[r²SCAN] TiMn2B4 (space group Immm): density ρ = 5.593 g/cm3, average nearest-neighbor distance = 1.966 angstrom, lattice parameter a = 2.981 angstrom, cell parameter along the b axis = 3.114 angstrom, unit-cell parameter c = 12.86 angstrom, average distance from the Mn site to its 7 nearest neighbors = 2.210 angstrom